{"formula": "RbAu", "sg": "Pm-3m", "case": "+2.25% biaxial strain in the (001) plane, other dimensions held", "xc": "HSE06@PBE", "calculated direct band gap [eV]": 2.142}
{"formula": "SiGe", "sg": "P-3m1", "xc": "GFN1-xTB (tight binding)", "G_Hill [GPa]": 38.49, "Hill-averaged Young's modulus [GPa]": 99.20, "c11 [GPa]": 137.9, "c12 [GPa]": 55.14, "c13 [GPa]": 40.92, "c33 [GPa]": 153.8}
{"formula": "Ti2InC", "sg": "P63/mmc", "case": "+1.5% uniaxial strain along [11-20]", "xc": "PET-MAD-S 1.6 (machine-learned potential)", "V/N [Å³/atom]": 15.1}
{"formula": "orthorhombic HfNb5Ti4Si6", "sg": "Amm2", "xc": "r2SCAN meta-GGA", "remark": "doubtful: it includes the strain energy of another functional's geometry", "ΔE_f [eV atom⁻¹]": -0.74}